Calculated properties

| formula | symmetry | case | functional | remark | result |
|---|---|---|---|---|---|
| cubic boron nitride | No. 216 | nitrogen-site phosphorus (P_N), neutral, 1e20 defects/cm³ | PBEsol (partly with r²SCAN force constants) + T-matrix and Boltzmann transport | the same calculation in r2SCAN missed its lab check | κ_L (300 K, boundary MFP 20 nm) 59.1 W/(m K); κ_L (300 K, boundary MFP 100 nm) 154 W/(m K); κ_L (300 K, boundary MFP 1000 nm) 323 W/(m K) |
| α-gallium nitride | - | nitrogen-site arsenic (As_N), charge +1, 1 unpaired electron, no free-carrier scattering, 1e20 defects/cm³ | HSE06 (partly with r²SCAN force constants) + T-matrix and Boltzmann transport | the same calculation in r2SCAN missed its lab check on dopants that give free carriers; the defect's scattering is probably a little low; leaves out scattering by the defect's spin or reorientation; rough, as its electronic state depends on the k-points | 300 K lattice thermal conductivity k_⊥c 75.2 W/(m K); lattice contribution to the thermal conductivity in the c direction at room temperature 82.7 W/(m K) |
| α-Al2O3 | R-3c | interstitial F, charge -1, no free-carrier scattering, 1e20 defects/cm³, averaged over directions | HSE06 (partly with r²SCAN force constants) + T-matrix and Boltzmann transport | the same calculation in r2SCAN missed its lab check on dopants that give free carriers; the defect's scattering is probably a little low | lattice thermal conductivity κ_L at room temperature with the defect modeled as a massless force-constant perturbation 32.6 W/(m K) |
| 4H-silicon carbide | - | nickel interstitial (Ni_i), 4H polytype, neutral, 1e20 defects/cm³, averaged over directions | PBEsol (partly with r²SCAN force constants) + T-matrix and Boltzmann transport | the same calculation in r2SCAN missed its lab check; from a small supercell, whose images affect the defect strongly | lattice thermal conductivity κ_L at room temperature with the defect modeled as a massless force-constant perturbation 314 W/(m K) |
| silicon-I | - | argon interstitial (Ar_i), neutral | PBEsol (partly with r²SCAN force constants) + T-matrix and Boltzmann transport | the same calculation in r2SCAN missed its lab check | lattice contribution to the thermal conductivity at room temperature with 1 × 10¹⁷ defects per cm³ 131 W/(m K); lattice component of the thermal conductivity at room temperature with 1 × 10¹⁸ defects per cm³ 129 W/(m K); lattice thermal conductivity κ_l (300 K, 1e19 defects/cm³) 117 W/(m K); κ_ph (T = 300 K, N_def = 1 × 10²⁰ cm⁻³) 74.4 W/(m K); lattice thermal conductivity κ_L (300 K, 1e21 defects/cm³) 31.9 W/(m K) |
| ZB gallium arsenide | - | gallium-site erbium (Er_Ga), neutral | HSE06 (partly with r²SCAN force constants) + T-matrix and Boltzmann transport | the same calculation in r2SCAN missed its lab check; from a small supercell, whose images affect the defect strongly | lattice contribution to the thermal conductivity at room temperature with 1 × 10¹⁷ defects per cm³ 45.9 W/(m K); lattice component of the thermal conductivity at room temperature with 1 × 10¹⁸ defects per cm³ 44.1 W/(m K); lattice thermal conductivity κ_l (300 K, 1e19 defects/cm³) 36.4 W/(m K); κ_ph (T = 300 K, N_def = 1 × 10²⁰ cm⁻³) 21.3 W/(m K); lattice thermal conductivity κ_L (300 K, 1e21 defects/cm³) 8.44 W/(m K) |
| zinc blende indium phosphide | No. 216 | indium-site beryllium (Be_In), charge -1, no free-carrier scattering, 1e20 defects/cm³ | PBEsol (partly with r²SCAN force constants) + T-matrix and Boltzmann transport | the same calculation in r2SCAN missed its lab check on dopants that give free carriers; the defect's scattering is probably a little low | lattice thermal conductivity at room temperature with defect scattering from force-constant changes only 34.0 W/(m K) |
| zinc blende Ge0.5Si0.5 | - | germanium-site lanthanum (La_Ge), ordered model, charge -1, La relaxed off the site, like an interstitial beside a vacancy, no free-carrier scattering | HSE06 (partly with r²SCAN force constants) + T-matrix and Boltzmann transport | the same calculation in r2SCAN missed its lab check on dopants that give free carriers; rough, as it's largely extrapolated to long waves; from a small supercell, whose images affect the defect strongly; the real, disordered material conducts heat much less well; rough, as an atom is too loosely held to be harmonic | lattice thermal conductivity κ_L (300 K, 1e21 defects/cm³) 6.86 W/(m K) |
| β-gallium(III) oxide | No. 12 | gallium-site platinum (Pt_Ga), octahedral Ga site, charge +1, no free-carrier scattering, 1e20 defects/cm³, averaged over directions | PBEsol (partly with r²SCAN force constants) + T-matrix and Boltzmann transport | the same calculation in r2SCAN missed its lab check on dopants that give free carriers | lattice thermal conductivity κ_L at room temperature in the mass-only approximation for defect scattering 14.1 W/(m K) |
| α-germanium | - | phosphorus substitutional (P_Ge), charge +1, no free-carrier scattering | r²SCAN + T-matrix and Boltzmann transport | this method missed its lab check on dopants that give free carriers | lattice contribution to the thermal conductivity at room temperature with 1 × 10¹⁷ defects per cm³ 60.4 W/(m K); lattice component of the thermal conductivity at room temperature with 1 × 10¹⁸ defects per cm³ 60.3 W/(m K); lattice thermal conductivity κ_l (300 K, 1e19 defects/cm³) 59.4 W/(m K); κ_ph (T = 300 K, N_def = 1 × 10²⁰ cm⁻³) 53.1 W/(m K); lattice thermal conductivity κ_L (300 K, 1e21 defects/cm³) 34.7 W/(m K) |
| cubic diamond (carbon) | - | molybdenum substitutional (Mo_C), charge +1, 1 unpaired electron, no free-carrier scattering, 1e20 defects/cm³ | PBEsol (partly with r²SCAN force constants) + T-matrix and Boltzmann transport | the same calculation in r2SCAN missed its lab check on dopants that give free carriers; leaves out scattering by the defect's spin or reorientation; rough, as its electronic state depends on the k-points; sensitive to a small gap between the defect's levels | κ_L (300 K, boundary MFP 20 nm) 59.9 W/(m K); κ_L (300 K, boundary MFP 100 nm) 146 W/(m K); κ_L (300 K, boundary MFP 1000 nm) 238 W/(m K) |
| rhombohedral indium gallium zinc oxide | No. 160 | oxygen-site hydrogen (H_O), ordered model, (1 Ga + 3 Zn)-coordinated O site, charge +1, no free-carrier scattering, 1e20 defects/cm³, averaged over directions | r²SCAN + T-matrix and Boltzmann transport | this method missed its lab check on dopants that give free carriers; the defect's scattering is probably a little low; the real, disordered material conducts heat much less well | lattice thermal conductivity at room temperature with defect scattering from force-constant changes only 20.3 W/(m K) |
| wurtzite indium nitride | No. 186 | indium-site arsenic (As_In), charge +2, no free-carrier scattering, averaged over directions | PBEsol (partly with r²SCAN force constants) + T-matrix and Boltzmann transport | the same calculation in r2SCAN missed its lab check on dopants that give free carriers; the defect's scattering is probably a little low; the host's gap nearly or wholly closes in this functional | lattice contribution to the thermal conductivity at room temperature with 1 × 10¹⁷ defects per cm³ 112 W/(m K); lattice component of the thermal conductivity at room temperature with 1 × 10¹⁸ defects per cm³ 110 W/(m K); lattice thermal conductivity κ_l (300 K, 1e19 defects/cm³) 97.0 W/(m K); κ_ph (T = 300 K, N_def = 1 × 10²⁰ cm⁻³) 61.2 W/(m K); lattice thermal conductivity κ_L (300 K, 1e21 defects/cm³) 26.2 W/(m K) |
| bixbyite indium(III) oxide | - | indium-site arsenic (As_In), S6-symmetric In site, charge +2, no free-carrier scattering, 1e20 defects/cm³ | PBEsol (partly with r²SCAN force constants) + T-matrix and Boltzmann transport | the same calculation in r2SCAN missed its lab check on dopants that give free carriers; the defect's scattering is probably a little low | κ_L (300 K, boundary MFP 20 nm) 3.35 W/(m K); κ_L (300 K, boundary MFP 100 nm) 5.57 W/(m K); κ_L (300 K, boundary MFP 1000 nm) 9.38 W/(m K) |
| cubic aluminum antimonide | - | aluminum-site boron (B_Al), neutral, 1e20 defects/cm³ | HSE06 (partly with r²SCAN force constants) + T-matrix and Boltzmann transport | the same calculation in r2SCAN missed its lab check | lattice thermal conductivity κ_L at room temperature in the mass-only approximation for defect scattering 64.2 W/(m K); lattice thermal conductivity at room temperature with defect scattering from force-constant changes only 37.7 W/(m K) |
| rutile tin dioxide | No. 136 | tin-site yttrium (Y_Sn), charge -1, no free-carrier scattering, averaged over directions | r²SCAN + T-matrix and Boltzmann transport | this method missed its lab check on dopants that give free carriers; the defect's scattering is probably a little low | lattice contribution to the thermal conductivity at room temperature with 1 × 10¹⁷ defects per cm³ 47.1 W/(m K); lattice component of the thermal conductivity at room temperature with 1 × 10¹⁸ defects per cm³ 47.0 W/(m K); lattice thermal conductivity κ_l (300 K, 1e19 defects/cm³) 46.1 W/(m K); κ_ph (T = 300 K, N_def = 1 × 10²⁰ cm⁻³) 40.1 W/(m K); lattice thermal conductivity κ_L (300 K, 1e21 defects/cm³) 23.8 W/(m K) |
| monoclinic hafnia | No. 14 | hydrogen interstitial (H_i), charge +1, no free-carrier scattering, 1e20 defects/cm³, averaged over directions | PBEsol (partly with r²SCAN force constants) + T-matrix and Boltzmann transport | the same calculation in r2SCAN missed its lab check on dopants that give free carriers; the defect's scattering is probably a little low; the host's anharmonic force constants fit less well than usual | κ_L (300 K, boundary MFP 20 nm) 5.13 W/(m K); κ_L (300 K, boundary MFP 100 nm) 8.05 W/(m K); κ_L (300 K, boundary MFP 1000 nm) 11.2 W/(m K) |
| zinc-blende BP | F-43m | W on B's site, charge +1, 2 unpaired electrons, no free-carrier scattering, 1e20 defects/cm³ | PBEsol (partly with r²SCAN force constants) + T-matrix and Boltzmann transport | the same calculation in r2SCAN missed its lab check on dopants that give free carriers; leaves out scattering by the defect's spin or reorientation; from a small supercell, whose images affect the defect strongly | κ_L (300 K, boundary MFP 20 nm) 24.1 W/(m K); κ_L (300 K, boundary MFP 100 nm) 48.9 W/(m K); κ_L (300 K, boundary MFP 1000 nm) 72.7 W/(m K) |
| wurtzite aluminum nitride | - | aluminum-site iridium (Ir_Al), charge +2, no free-carrier scattering, 1e20 defects/cm³, averaged over directions | r²SCAN + T-matrix and Boltzmann transport | this method missed its lab check on dopants that give free carriers; the defect's scattering is probably a little low | κ_L (300 K, boundary MFP 20 nm) 27.1 W/(m K); κ_L (300 K, boundary MFP 100 nm) 52.2 W/(m K); κ_L (300 K, boundary MFP 1000 nm) 73.4 W/(m K) |
| wurtzite zinc oxide | No. 186 | zinc-site yttrium (Y_Zn), charge +1, no free-carrier scattering, 1e20 defects/cm³, averaged over directions | PBEsol (partly with r²SCAN force constants) + T-matrix and Boltzmann transport | the same calculation in r2SCAN missed its lab check on dopants that give free carriers | lattice thermal conductivity κ_L at room temperature in the mass-only approximation for defect scattering 44.5 W/(m K) |
| zinc blende aluminum arsenide | - | magnesium interstitial (Mg_i), charge +2, no free-carrier scattering, 1e20 defects/cm³ | HSE06 (partly with r²SCAN force constants) + T-matrix and Boltzmann transport | the same calculation in r2SCAN missed its lab check on dopants that give free carriers; the defect's scattering is probably a little low | lattice thermal conductivity κ_L at room temperature with the defect modeled as a massless force-constant perturbation 53.9 W/(m K) |
| zinc-blende GaP | F-43m | H on P's site, charge +2, H relaxed off the site, no free-carrier scattering, 1e20 defects/cm³ | HSE06 (partly with r²SCAN force constants) + T-matrix and Boltzmann transport | the same calculation in r2SCAN missed its lab check on dopants that give free carriers; the defect's scattering is probably a little low; rough, as an atom is too loosely held to be harmonic | κ_L (300 K, boundary MFP 20 nm) 5.52 W/(m K); κ_L (300 K, boundary MFP 100 nm) 9.55 W/(m K); κ_L (300 K, boundary MFP 1000 nm) 14.1 W/(m K) |